Simulation summary

crystal; space group; case; functional; remark; result; lab value
Hf2Co6B; P4/mmm, no. 123; neutral Hf on the Co site (13-fold site), 36-atom host supercell; GGA-PBEsol; -; "density of states within about 0.4 eV of the Fermi level 0.782 states/eV per atom; spin polarisation near the Fermi level -25.01 %; net spin moment of the cell 6.057 μB; largest spin moment on one atom 0.508 μB"; -
TiNiAs; Pnma, no. 62; -; r²SCAN; -; "lattice constant a 6.219 Å; lattice constant b 3.702 Å; lattice constant c 7.105 Å; density 7.368 g/cm³; mean distance to the nearest neighbour 2.425 Å; shortest distance between two atoms 2.333 Å"; -
ZrCu2Sn; P63/mmc; (10-10) surface, 11.1 Å film; r²SCAN; -; "mean distance to the nearest neighbour 2.560 Å; distance between the film's outermost nuclei 9.802 Å; shortest distance between two atoms 2.387 Å"; -
copper indium sulfide; Pnma, no. 62; (100) face, 12.8 Å thick; HSE; -; theoretical band gap 1.81 eV; bulk CuInS2 (I-42d): band gap = 1.56 eV
LaZrPd6; P4/mmm, no. 123; neutral Pd vacancy defect (next to 8 Pd and 4 Zr), 32-atom host supercell; HSE; -; density of states within about 0.4 eV of the Fermi level 0.162 states/eV per atom; -
Ca2MgAu3Al4; P-4m2, no. 115; neutral H interstitial, 30-atom host supercell; r²SCAN; -; density of states within about 0.4 eV of the Fermi level 0.435 states/eV per atom; -
Np2Ni2In; P4/mbm; (100) surface, 7.0 Å film; GGA-PBEsol; "not the ground state; doubtful: the result may have an error that comes from the set-up or the analysis"; largest spin moment on one atom 3.512 μB; -
Mg3Au2Zn; P4/mmm; -; MVS; -; density of states within about 0.2 eV of the Fermi level 0.266 states/eV per atom; -